First-principles data

Calculations on NiIrCl5 (C2/m) with r2SCAN+U+rVV10 yield a crystallographic density D_x of 4.72 g/cc.